Formula  Symmetry  System  Theory  Remark  Result
amorphous indium gallium zinc oxide with an atomic ratio of In:Ga:Zn = 2:2:1  -  O atom (neighbours Zn at 2.04 Å (which has 4 O), In at 2.06 Å (5 O), In at 2.25 Å (5 O), Zn at 2.27 Å (4 O); 2.63 Å from the defect) at interstitial H (charge -1; as H on metal; nearest metals Ga at 1.7 Å, Zn at 1.7 Å, In at 3.0 Å, Ga at 3.0 Å and In at 3.2 Å)  r²SCAN  not checked against measurements; a learned potential made the glass; usually not the lowest form at this charge; includes a lasting rearrangement of the glass; without the cell's charged background, about 0.2 eV higher per unit of positive charge; with the core hole its sign may differ  initial-state O 1s binding energy relative to the average for oxygen in the defect-free film -0.08 eV; initial-state ΔBE(O 1s) vs. the same atom without the defect 0.59 eV
originally bare (010) face of alpha-MoO3 after uptake of 1.5 HF molecules per square nanometer  -  in-plane supercell area: 1.29 nm2  HSE06//r2SCAN+rVV10  the slab may be too thin  valence-band maximum (VBM) of the upper half-slab on the absolute vacuum scale -9.62 eV; LUMO energy of the top half of the slab with respect to the vacuum level -6.34 eV
tetragonal P42/nmc Hf0.5Zr0.5O2 with Cd substituting 3.12% of the cation sites and charge-compensating vacancies on 1.56% of the O sites  -  stress-free, Zr16Hf15CdO63 SQS supercell, one configuration  HSE  not checked against measurements  average high-frequency dielectric constant ε∞ 4.57
a Si vacancy near the interface of pseudomorphic Si0.5Ge0.5 on Si(001)  -  3.4 Å into the Si from interface 1, at a site bonded to 4 Si  HSE  one site in one model; the defect moves or rebonds away from this site; this method missed its lab check; includes rebonding  vertical transition level relative to the valence band maximum of Si0.5Ge0.5, q = 0 → -1 0.47 eV; Franck-Condon relaxation energy in charge state -1 after the vertical transition from 0 0.24 eV; vertical transition level relative to the valence band maximum of Si0.5Ge0.5, q = -1 → 0 -0.04 eV; Franck-Condon relaxation energy in charge state 0 after the vertical transition from -1 0.27 eV; 1D configuration coordinate offset ΔQ, charge states 0/-1 9.8 amu^½ Å
wurtzite Al0.67Sc0.33N with Zn on 2.08% of the cation sites and Ti on 2.08% of the cation sites  -  stress-free, one quasi-random Al30Sc16TiZnN48 cell  HSE  not checked against measurements  cell length a 3.272 Å; lattice parameter c 4.991 Å
H on O's site in a stack of monoclinic ZrO2(010) between TiN(001) electrodes with 5.5 more O per nm²  -  2.0 Å from the electrode's outer plane at interface 1, at a site bonded to 1 Ti + 2 Zr, 9.2×10¹³ per cm²  HSE  one site in one model; the defect moves or rebonds away from this site; includes another atom's leaving its site; includes a wider rearrangement of the stack; not checked against measurements  E_form (EF = electrode Fermi level, μ referenced to molecular H2 and O2) 1.29 eV
Ge(100) slab with N surface coverage of 3.1 atoms per square nanometre, built from the bare p(2×2) surface with buckled dimers  -  reaction 1/2 N2(g) → N(surface), in-plane supercell area: 1.28 nm2  HSE06//r2SCAN+rVV10  r2SCAN+rVV10 missed its lab check on metals; a rebuilt layer, which a real surface needn't reach  mean differential reaction energy over the range from zero to this coverage 0.32 eV; coverage-averaged reaction energy, 1.6 nm⁻² → this coverage 0.22 eV
amorphous InGaZnO4 of low density (4.75 g/cm³)  -  Ga atom (bonded to 4 O; 3.63 Å from the defect) at an O vacancy (charge +2; the missing O was bonded to 2 In and 1 Ga; nearest metals Ga at 1.7 Å, In at 2.5 Å, In at 2.7 Å, Zn at 3.1 Å and In at 3.4 Å)  LAK on r2SCAN geometries  such values missed their lab check; a learned potential made the glass  C_Q (e²qQ/h) of ⁷¹Ga -28.3 MHz
free pair of neutral lithium and zinc atoms  -  lowest electronic state found, unrestricted calculation  scalar-relativistic r2SCAN  -  excess of α over β electrons at an interatomic distance of 0.7 Å 1; excess of α over β electrons at an interatomic distance of 0.8 Å 1; excess of α over β electrons at an interatomic distance of 0.9 Å 1; excess of α over β electrons at an interatomic distance of 1 Å 1; excess of α over β electrons at an interatomic distance of 1.1 Å 1; excess of α over β electrons at an interatomic distance of 1.2 Å 1
cod/Ir(211)  -  1.09 nm² cell, cod: 1,5-cyclooctadiene  rev-vdW-DF2  -  WF at 0.9 per nm² 4.45 eV; Bader net charge per adsorbed species (mean) at 0.9/nm² -0.02 e; WF at 1.8 per nm² 3.91 eV; Bader net charge per adsorbed species (mean) at 1.8/nm² -0.12 e; WF at 2.7 per nm² 4.00 eV; Bader net charge per adsorbed species (mean) at 2.7/nm² -0.13 e
RhAl  Pm-3m  interstitial C, under 1 bar each of CH4 and H2, if no compound forms  r²SCAN  not checked against measurements  log10 of the carbon solubility (atoms per host atom) at 100 °C -68.2; log10 of the carbon solubility (atoms per host atom) at 400 °C -35.5; log10 of the carbon solubility (atoms per host atom) at 800 °C -20.0
BN  No. 216  H interstitial at the (111) coherent twin boundary, rotational twin, defect charge q = +1  PBEsol on r2SCAN geometries  not checked against measurements  minimum segregation energy over sites in the planar fault, for the side of the polar fault on which the defect has the lower energy, negative if bound to the fault -0.051 eV; dopant segregation energy at the most favorable site near the fault, taken from the side of the polar fault with the lower dopant energy, negative values meaning segregation is favored -0.060 eV
the gas-phase dissociation AlOF2 → AlOF + F  -  -  PBE0-D3(BJ)//ωB97X-D3(BJ)  not checked against measurements  dissociation energy at 0 K 4.95 eV
gas-phase dissociative electron attachment e⁻ + 2-C4F6 → CF3CCCF2 + F⁻  -  parent molecule: hexafluoro-2-butyne  PBE0-D3(BJ)//ωB97X-D3(BJ)  not checked against measurements  0 K thermochemical limit for the reaction 1.43 eV
bare Cu(100)  -  surface Cu atom (bonded to 8 Cu, and to 2 O of the adsorbate; 0.1 Å above the adsorbate-free surface's top heavy atom; one of 2 alike) beside reacted O3 (split into O (on Cu) and O2 (on Cu)), coverage 0.99 per nm²  PBEsol ΔSCF on r2SCAN+rVV10 geometries  other products may be lower  Fermi-referenced Cu 2p3/2 XPS binding energy calibrated to a single measured peak 932.08 eV; Cu 2p3/2 binding energy shift relative to the substrate peak -0.73 eV
AlCl* dissociation to Al* and Cl* on the Rh(211) surface  -  -  optB88-vdW//rev-vdW-DF2  the same calculation in rev-vdW-DF2 missed its lab check  forward barrier Ea,fwd, referenced to the adsorbed reactant 0.44 eV; saddle-point energy with respect to the gaseous reactant -3.52 eV